First-principles data

| Formula | Space group | System | Functional | Remark | Transition-state (TS) energy for N₂ splitting at the r2SCAN level [eV] |
|---|---|---|---|---|---|
| PrGeBi | Cmcm | (010) surface | DFT-r2SCAN | on the Pr side of (010), next to Ge and Pr, at a higher saddle than the lowest, with the bond at 1.36 Å | 1.289 |